First-principles data

## PtPd4FeP (P4/mmm, No. 123)
r²SCAN results
mean Bader basin volume (Fe): 10.6 Å³
mean Bader basin volume (Pd): 15.5 Å³
mean Bader basin volume (Pt): 18.3 Å³
mean Bader basin volume (P): 12.2 Å³

## AlAgFr2F6 (Fm-3m, No. 225)
r²SCAN results
electrons per atom (filled shells, Ag 4d): 10
band centre from the valence band top (filled shells, Ag 4d): -0.52 eV
electrons per atom (filled shells, Al 3p): 0.5
band centre from the valence band top (filled shells, Al 3p): -4.14 eV
electrons per atom (filled shells, F 2p): 5.7
band centre from the valence band top (filled shells, F 2p): -2.45 eV

## CuCoY2Ge4 (Amm2, No. 38)
r²SCAN results
reflectance (450 nm): 50 %
reflectance (550 nm): 48 %
reflectance (633 nm): 52 %
reflectance (650 nm): 52 %

## HfSc5N6 (C2/m, No. 12)
r²SCAN results
remark: metallic, and in good metals electrons carry most of the heat
bulk over shear modulus: 1.27
longitudinal sound speed: 8.82 km/s
transverse sound speed: 5.47 km/s
mean sound speed: 6.03 km/s
Debye temperature: 798 K
minimum lattice thermal conductivity: 2.2 W/(m K)

## RhCuAg2O4 (P2/m, No. 10)
r2SCAN+U results
magnetic moment: 0.00 μB/atom

## ZnRhNb6 (I4/mmm, No. 139)
r²SCAN results
resistivity times mean free path along worst axis: 18.3 ×10⁻¹⁶ Ω m²

## BiAu2Sc2 (P4/mbm, No. 127)
r²SCAN results
nearest neighbours (Au–Au): 2.86 Å
nearest neighbours (Sc–Au): 2.89 Å
nearest neighbours (Au–Bi): 3.11 Å

## tetragonal Rb2TeBr6 (I4/m, No. 87)
r2SCAN+rVV10 results
electron density of states mass: 1.2 m_e
effective density of conduction states at 300 K: 3.3e+19 per cm³
distance to the next conduction band: 0.94 eV
hole mass: 1.7 m_e
hole density of states mass: 4.8 m_e
effective density of valence states at 300 K: 2.6e+20 per cm³